First-principles data

compound, symmetry, system, method, density of states within about 0.4 eV of the Fermi level [states/eV per atom], energy relative to the unstrained cell [meV/atom], "uniaxial stress, positive in tension [GPa]"
ordered Ti₂Mo₀.₅W₀.₅Al₃, "C2/m, monoclinic", +0.8% [010] uniaxial strain, r2SCAN+SOC, 0.578, 0.372, 1.213